With HSE, we obtain for near-interface C_Si in SiO₂/4H-SiC (polar faces) (4H-SiC(000-1)/SiO₂, C face, interface 2, 3.8 Å inside the SiC, site coordination 4 C) (remark: one site in one model; shallow levels aren't counted) a stable charge state across the 4H-SiC band gap of 0.00 e.